Computed values

## amorphous oxide with a metal composition of In:Ga:Zn = 2:1:1, Ga atom (bonded to 4 O; 3.07 Å from the defect) at interstitial H (charge -1; as a hydroxyl; nearest metals Ga at 2.5 Å, Ga at 2.6 Å, In at 2.8 Å, Ga at 3.1 Å and Ga at 3.1 Å)
LAK on r²SCAN geometries results
remark: such values missed their lab check; a learned potential made the glass; it may ionize in a larger cell; metals trap two of the electrons, and in HSE06 such forms are almost never as stable as charge +1; includes a lasting rearrangement of the glass
quadrupole coupling C_Q of ⁷¹Ga: 6.5 MHz

## amorphous ternary oxide containing gallium and zinc in a mole ratio of 1 to 1, Ga atom (bonded to 4 O; 3.19 Å from the defect) at an O vacancy holding one H (charge +1; as H on metal; the missing O was bonded to 2 Ga and 2 Zn; nearest metals Zn at 1.6 Å, Zn at 1.9 Å, Ga at 3.1 Å, Zn at 3.1 Å and Ga at 3.2 Å)
LAK on r²SCAN geometries results
remark: such values missed their lab check; a learned potential made the glass; includes a lasting rearrangement of the glass
quadrupole coupling C_Q of ⁷¹Ga: 20.4 MHz

## glassy InGaZnO<sub>4</sub>, Ga atom (bonded to 4 O; 3.79 Å from the defect) at an O vacancy (charge 0; the missing O was bonded to 1 In, 1 Ga and 1 Zn; nearest metals Zn at 1.7 Å, Ga at 1.7 Å, In at 2.5 Å, Ga at 2.6 Å and In at 2.9 Å)
LAK on r²SCAN geometries results
remark: such values missed their lab check; a learned potential made the glass; includes a lasting rearrangement of the glass
quadrupole coupling C_Q of ⁷¹Ga: 31.9 MHz

## amorphous oxide with a metal composition of In:Ga:Zn = 2:2:1, Ga atom (bonded to 4 O at 1.83 to 1.86 Å) (the highest in coupling of 3 such), defect-free, quenched sample 8
r²SCAN results
remark: such values missed their lab check; a learned potential made the glass
quadrupole coupling C_Q of ⁷¹Ga: 11.6 MHz
field-gradient asymmetry η: 0.82

## amorphous oxide with a metal composition of In:Ga:Zn = 1:3:2, Ga atom (bonded to 5 O; to 6 O without the defect; 3.85 Å from the defect) at interstitial H (charge -1; as a hydroxyl; nearest metals Zn at 2.4 Å, In at 2.7 Å, Ga at 2.7 Å, Zn at 2.7 Å and In at 2.8 Å)
LAK on r²SCAN geometries results
remark: such values missed their lab check; a learned potential made the glass; metals trap two of the electrons, and in HSE06 such forms are almost never as stable as charge +1; includes a lasting rearrangement of the glass
quadrupole coupling C_Q of ⁷¹Ga: 22.6 MHz

## amorphous ternary oxide containing indium and gallium in a mole ratio of 1 to 1, Ga atom (bonded to 4 O; 3.57 Å from the defect) at interstitial H (charge +1; as a hydroxyl; nearest metals Ga at 2.5 Å, Ga at 2.7 Å, In at 2.7 Å, In at 2.7 Å and Ga at 2.8 Å)
r²SCAN results
remark: such values missed their lab check; a learned potential made the glass
quadrupole coupling C_Q of ⁷¹Ga: 15.5 MHz
field-gradient asymmetry η: 0.57

## amorphous ternary oxide containing gallium and zinc in a mole ratio of 1 to 2, Ga atom (bonded to 4 O; 3.58 Å from the defect) at interstitial H (charge -1; as H on metal; nearest metals Zn at 1.6 Å, Zn at 1.6 Å, Zn at 2.6 Å, Zn at 2.8 Å and Zn at 3.5 Å)
HSE06 on r²SCAN geometries results
remark: such values missed their lab check; a learned potential made the glass; usually not the lowest form at this charge; includes a lasting rearrangement of the glass
quadrupole coupling C_Q of ⁷¹Ga: 16.7 MHz

## amorphous ternary oxide containing gallium and zinc in a mole ratio of 5 to 1, Ga atom (bonded to 5 O; 3.60 Å from the defect) at an O vacancy (charge 0; the missing O was bonded to 3 Ga; nearest metals Ga at 1.4 Å, Ga at 1.5 Å, Ga at 2.1 Å, Ga at 3.2 Å and Ga at 3.3 Å)
LAK on r²SCAN geometries results
remark: such values missed their lab check; a learned potential made the glass
quadrupole coupling C_Q of ⁷¹Ga: -9.9 MHz

## amorphous ternary oxide containing indium and gallium in a mole ratio of 3 to 1, Ga atom (bonded to 4 O at 1.78 to 1.88 Å), defect-free, quenched sample 3
r²SCAN with semicore states results
remark: such values missed their lab check; a learned potential made the glass; the sign means little, as η is near 1
quadrupole coupling C_Q of ⁷¹Ga: 19.9 MHz

## amorphous ternary oxide containing indium and gallium in a mole ratio of 1 to 2, Ga atom (bonded to 4 O; to 5 O without the defect; 2.73 Å from the defect) at interstitial H (charge +1; as a hydroxyl; nearest metals Ga at 2.5 Å, Ga at 2.5 Å, Ga at 2.7 Å, Ga at 3.3 Å and Ga at 3.5 Å)
r²SCAN results
remark: such values missed their lab check; a learned potential made the glass
quadrupole coupling C_Q of ⁷¹Ga: -21.0 MHz
field-gradient asymmetry η: 0.80

## amorphous In-Ga-Zn oxide (In:Ga:Zn = 1:3:6), Ga atom (bonded to 4 O at 1.80 to 1.87 Å) (the 2nd highest in coupling of 4 such), defect-free, quenched sample 3
r²SCAN with semicore states results
remark: such values missed their lab check; a learned potential made the glass
quadrupole coupling C_Q of ⁷¹Ga: 20.1 MHz

## amorphous oxide with a metal composition of In:Ga:Zn = 1:1:4, Ga atom (bonded to 4 O; 3.19 Å from the defect) at interstitial H (charge -1; as H on metal; nearest metals Zn at 1.6 Å, Zn at 1.7 Å, Zn at 2.9 Å, Ga at 3.2 Å and In at 3.5 Å)
r²SCAN results
remark: such values missed their lab check; a learned potential made the glass; usually not the lowest form at this charge; includes a lasting rearrangement of the glass
quadrupole coupling C_Q of ⁷¹Ga: 19.5 MHz
field-gradient asymmetry η: 0.81

## amorphous oxide with a metal composition of In:Ga:Zn = 4:2:3, Ga atom (bonded to 4 O; 2.62 Å from the defect) at interstitial H (charge +1; as a hydroxyl; nearest metals Zn at 2.5 Å, In at 2.6 Å, Ga at 2.6 Å, In at 3.3 Å and Ga at 3.4 Å)
r²SCAN results
remark: such values missed their lab check; a learned potential made the glass; includes a lasting rearrangement of the glass
quadrupole coupling C_Q of ⁷¹Ga: 18.9 MHz
field-gradient asymmetry η: 0.34

## glassy Ga<sub>2</sub>O<sub>3</sub>, Ga atom (bonded to 4 O; 3.45 Å from the defect) at an O vacancy holding one H (charge -1; as H on metal; the missing O was bonded to 3 Ga; nearest metals Ga at 1.1 Å, Ga at 1.6 Å, Ga at 2.5 Å, Ga at 3.1 Å and Ga at 3.4 Å)
LAK on r²SCAN geometries results
remark: such values missed their lab check; a learned potential made the glass; metals trap two of the electrons, and in HSE06 such forms are almost never as stable as charge +1
quadrupole coupling C_Q of ⁷¹Ga: 26.4 MHz

## amorphous ternary oxide containing gallium and zinc in a mole ratio of 1 to 5, Ga atom (neighbours O at 1.82, 1.83 and 1.86 Å; H at 1.62 Å; nearest metal Zn at 3.09 Å; 1.39 Å from the defect) at an O vacancy holding two H (charge +2; as one H on metal and a hydroxyl; the missing O was bonded to 2 Ga and 1 Zn; nearest metals Ga at 1.4 Å, Zn at 1.9 Å, Ga at 2.3 Å, Zn at 3.6 Å and Zn at 3.6 Å)
HSE06 on r²SCAN geometries results
remark: such values missed their lab check; a learned potential made the glass; includes a lasting rearrangement of the glass
quadrupole coupling C_Q of ⁷¹Ga: 7.7 MHz
field-gradient asymmetry η: 0.07

## amorphous oxide with a metal composition of In:Ga:Zn = 1:4:1, Ga atom (bonded to 4 O at 1.80 to 1.87 Å) (the higher in coupling of 2 such), defect-free, quenched sample 2
r²SCAN results
remark: such values missed their lab check; a learned potential made the glass
quadrupole coupling C_Q of ⁷¹Ga: 16.9 MHz
field-gradient asymmetry η: 0.29

## amorphous Ga-Zn oxide (Ga:Zn = 2:1), Ga atom (bonded to 4 O; 3.78 Å from the defect) (the higher in coupling of 2 such) at an O vacancy (charge 0; the missing O was bonded to 3 Ga; nearest metals Ga at 1.4 Å, Ga at 1.6 Å, Ga at 2.3 Å, Zn at 3.2 Å and Ga at 3.3 Å)
HSE06 on r²SCAN geometries results
remark: such values missed their lab check; a learned potential made the glass
quadrupole coupling C_Q of ⁷¹Ga: 21.9 MHz

## amorphous oxide with a metal composition of In:Ga:Zn = 1:1:2, Ga atom (bonded to 4 O; 3.51 Å from the defect) at interstitial H (charge -1; as H on metal; nearest metals Zn at 1.7 Å, Zn at 1.9 Å, In at 2.2 Å, Zn at 2.7 Å and Ga at 3.5 Å)
LAK on r²SCAN geometries results
remark: such values missed their lab check; a learned potential made the glass; usually not the lowest form at this charge
quadrupole coupling C_Q of ⁷¹Ga: 16.3 MHz

## amorphous In-Ga-Zn oxide (In:Ga:Zn = 5:1:3), Ga atom (bonded to 4 O; 3.18 Å from the defect) at an O vacancy holding one H (charge +1; as H on metal; the missing O was bonded to 1 Ga and 2 Zn; nearest metals Ga at 1.9 Å, Zn at 2.0 Å, Zn at 2.3 Å, In at 3.0 Å and Ga at 3.4 Å)
HSE06 on r²SCAN geometries results
remark: such values missed their lab check; a learned potential made the glass
quadrupole coupling C_Q of ⁷¹Ga: -12.7 MHz

## amorphous In-Ga-Zn oxide (In:Ga:Zn = 1:2:1), Ga atom (bonded to 4 O; 3.97 Å from the defect) at interstitial H (charge +1; as a hydroxyl; nearest metals In at 2.7 Å, Ga at 2.9 Å, In at 2.9 Å, Ga at 3.2 Å and Ga at 3.3 Å)
HSE06 on r²SCAN geometries results
remark: such values missed their lab check; a learned potential made the glass; includes a lasting rearrangement of the glass; the sign means little, as η is near 1
quadrupole coupling C_Q of ⁷¹Ga: 18.3 MHz

## amorphous ternary oxide containing indium and gallium in a mole ratio of 1 to 5, Ga atom (bonded to 4 O at 1.82 to 1.88 Å) (the 3rd highest in coupling of 3 such), defect-free, quenched sample 1
LAK on r²SCAN geometries results
remark: such values missed their lab check; a learned potential made the glass
quadrupole coupling C_Q of ⁷¹Ga: -19.9 MHz